a mean-field microkinetic model on r2SCAN+rVV10//rev-vdW-DF2 (worse than guessing on published processes) predicts that rhodium thermal ALD on Rh(111), precursor RhH(CO)4, second reactant CH3CH2I, third reactant H2 (doses: 10 Pa for 2 s then 100 Pa for 10 s then 100 Pa for 10 s, with 5 s purges) (remark: this model missed its lab check; the model has no sink for the precursor's carbon, so any that stays limits growth; the slab's lower magnetic state isn't used; unlimited, CVD-like growth from an endless supply of gas) has a net GPC (Rh, 300 °C) of 73000 atoms/nm².